| compound | symmetry | case | functional | remark | step-step repulsion strength A (energy per length A/w² at step spacing w) [meV Å] |
|---|---|---|---|---|---|
| Cu | Fm3̄m | ledge along [010] on the (100)-oriented surface, not reconstructed, height of one monolayer | RPBE on rescaled PBEsol geometries | not checked against measurements; not resolved from the numerical error | 138 |